Within r²SCAN, B₁₁SiAs₂ (space group P1) (widely separated impurity pair) is found to have a closest separation of the Si atom pair of 3.682 Å.